Calculated properties

Compound	Case	Theory	Remark	Quadrupole coupling C_Q of ⁷¹Ga [MHz]	Field-gradient asymmetry η
amorphous phase of InGaZnO<sub>4</sub> (3 K/ps quench)	Ga atom (bonded to 4 O at 1.81 to 1.97 Å) (the lower in coupling of 2 such), pristine, quenched model 2	DFT-r2SCAN	such values missed their lab check; a learned potential made the glass	-26.6	0.87